Computed values

formula	symmetry	method	bulk modulus [GPa]
Ca-Ni-Pt compound Ca2Ni3Pt	R-3m	r2SCAN	113
HfTeSe	P3m1	r²SCAN+rVV10	31
C17H38N4O3	P1	r²SCAN+rVV10	9
Mn-Al compound MnAl2	Cmmm	r2SCAN	94
Mg-Zn-Ga compound Mg4Zn2Ga5	P2/m	r2SCAN	60
Ba8PdO2	C2/m	r²SCAN+rVV10	10
Ir-Pd-Zn compound IrPdZn4	C2/m	r2SCAN	155
L12 ZrAl3	Pm-3m	r2SCAN	111
Ba-Pd-Au compound Ba8PdAu2	C2/m	r2SCAN	15
SrPd2SbAs	P4/nmm	r2SCAN	89
rubidium dysprosium oxide RbDyO2	R-3m	r2SCAN	90
Ti-Co-Ru-Ga compound TiCoRuGa	F-43m	r2SCAN	222